First-principles data

Crystal & Symmetry & System & Functional & Workfunction [eV] \\
\hline
(001)-oriented PdAu$_{2}$Cu$_{2}$Zn$_{2}$ surface & No. 12 & 12.5 Å thick film & DFT-r2SCAN & 4.6 \\
(110)-oriented WRu$_{2}$Al surface & No. 225 & 6.4 Å thick film & BLYP & 4.1 \\